We ran r2SCAN-D4//PBE0-D3(BJ) on the gas-phase reaction La(acnac)3 → La(acnac)2 + acnac (acnac: 4-methylamino-3-penten-2-onato) (remark: not checked against measurements; the functionals disagree widely) and found that its enthalpy of bond dissociation at 298 K is 422.3 kJ/mol.
When an ordered monolayer of the carboxylic acid C7H6O2 (R-COOH → RCOO* + ½ H2, R = phenyl) on bare TiN(100) surface (Γ = 3.2 molecules nm⁻², 2/cell) is calculated with rev-vdW-DF2 (remark: this kind of calculation missed its lab check; such tilts were far too large), the average inclination of the tails to the substrate normal is 7 deg.
When Ru(chd)(CO)3 adsorbed on Al-terminated RuAl(100) precovered with 4.3 C2H5 per nm² (1.61 nm² cell, chd: 1,3-cyclohexadiene) is calculated with rev-vdW-DF2, the adsorbate net charge from Bader charge analysis is -0.11 e, the ΔΦ<sub>ads</sub> is -0.63 eV and the highest-frequency harmonic mode of the adsorbate is 3094 1/cm.
We ran HSE06-D3(BJ) on r2SCAN+rVV10 geometries on one Cl atom on free-standing graphene with a six-atom hole (one ring) whose 6 rim atoms each carry one H (remark: barely checked against measurements) and found that its atomic binding energy at the strongest binding site (free-atom reference, exothermic positive) is 1.44 eV and its energy relative to ½ Cl2 (at its deepest site) is -0.12 eV.